Computed values

According to AM05, AlPt3 [Pm-3m] has an electronic DOS in a window of about ±0.4 eV centered on the Fermi energy of 0.567 states/eV per atom.

According to PET-OMat-S (machine-learned potential), ZnGaAl [#166] has an E_f of 0.04 eV per atom.

At the PBEsol level, BaSrHfTiO6 [#129] shows a lattice parameter a of 5.730 Å, a c of 8.037 Å, a theoretical density of 6.887 g cm⁻³, a ⟨d_NN⟩ of 2.151 Å, a minimum first-shell distance around Ba of 2.815 Å and a longest Ba–X distance (X = first-shell neighbor) of 2.892 Å.

According to PBE, half-Heusler NiMnSb [#216] has a min. optical phonon freq. at Γ (imag. as negative) of 174.2 cm⁻¹.

At the rev-vdW-DF2 level, MgAl [#227] (remark: doubtful) shows an electronic DOS in a window of about ±0.2 eV centered on the Fermi energy of 0.413 states/eV per atom.

At the PBEsol+D3(BJ) level, ordered In0.5Ga0.5Se [#160] shows a cell volume per atom of 25.0 Å³/atom.

According to LAK, NbWC2 [#25] has a cell volume per atom of 11.2 Å³/atom.

At the PET-MAD-S 1.6 (machine-learned potential) level, ordered LuAs0.75P0.25 [#221] shows a bulk modulus B of 89 GPa.